First-principles data

Crystal; Space group; System; Functional; Result
HfFeRhTl; F-43m; -; SCAN; "density of states within about 0.2 eV of the Fermi level 0.311 states/eV per atom; mean Fermi velocity 2.155 10⁵ m/s"
KBa2BiO5; Immm; -0.5% biaxial strain in the (010) plane; HSE06; volume 18.6 Å³/atom